First-principles data

DFT (r2SCAN) run on rhombohedral Ga (R-3m) finished: density of states within about 0.4 eV of the Fermi level = 0.230 states/eV per atom
DFT-PBEsol run on trigonal TaSiC2 (P3m1), P3m1 chemical order, 25% hetero-pairs (remark: doubtful: the average over energy may be far from the value at the Fermi level itself, and can even change the other way) finished: density of states within about 0.4 eV of the Fermi level = 0.259 states/eV per atom
DFT-PBEsol run on orthorhombic tin molybdenum sulfide (SnMoS4) (Imma) finished: density of states within about 0.4 eV of the Fermi level = 0.486 states/eV per atom
DFT-PBE run on Co3NiSi8 (Cmmm), +1.6% biaxial strain in the (001) plane finished: density of states within about 0.4 eV of the Fermi level = 0.270 states/eV per atom
LAK run on monoclinic titanium tin molybdenum sulfide (Ti2SnMoS8) (C2/m) finished: density of states within about 0.4 eV of the Fermi level = 0.377 states/eV per atom
DFT (r2SCAN) run on monoclinic ordered W0.75Mo0.25Ge0.25Si1.75 (Cm) finished: density of states within about 0.4 eV of the Fermi level = 0.109 states/eV per atom
DFT (r2SCAN) run on monoclinic lead ruthenium oxide (PbRu3O8) (C2/m), ε_[001] = -1%, uniaxial finished: density of states within about 0.4 eV of the Fermi level = 0.549 states/eV per atom
DFT (r2SCAN) run on orthorhombic molybdenum chromium oxide (MoCr3O8) (Cmmm), pressurized to 1.5 GPa finished: density of states within about 0.4 eV of the Fermi level = 0.248 states/eV per atom, spin polarisation near the Fermi level = 92.47 %, largest spin moment on one atom = 2.623 μB
DFT (r2SCAN) run on hexagonal molybdenum rhenium sulfide (Mo3ReS8) (P-6m2) finished: density of states within about 0.4 eV of the Fermi level = 0.240 states/eV per atom
DFT (r2SCAN) run on tetragonal Ti2RuAl3 intermetallic (I-4m2) finished: density of states within about 0.4 eV of the Fermi level = 0.483 states/eV per atom
SCAN run on rhombohedral iridium cobalt nickel silicide (IrCo2NiSi8) (R3m) finished: density of states within about 0.4 eV of the Fermi level = 0.259 states/eV per atom
r2SCAN+rVV10 run on Re2WMoTe8 (Pm), at 6 GPa finished: density of states within about 0.4 eV of the Fermi level = 0.369 states/eV per atom
DFT (LDA) run on tetragonal Sn (P4/nmm), ε_[001] = +1%, uniaxial (remark: doubtful: it relaxed to a cell whose proportions differ from the given one's by over 8%) finished: density of states within about 0.4 eV of the Fermi level = 0.559 states/eV per atom, energy relative to the unstrained cell = -5.754 meV/atom, uniaxial stress, positive in tension = 1.497 GPa
WC run on Ta6C5 (C2/m), on the lattice of Mo6C5 finished: density of states within about 0.4 eV of the Fermi level = 0.291 states/eV per atom
DFT-PBEsol run on NbSiC2 (R3m) finished: density of states within about 0.4 eV of the Fermi level = 0.414 states/eV per atom
DFT-PBE run on cubic titanium niobium selenide (Ti3NbSe8) (Pm-3m), pressurized to 4.5 GPa (remark: doubtful) finished: density of states within about 0.4 eV of the Fermi level = 1.017 states/eV per atom, spin polarisation near the Fermi level = 31.60 %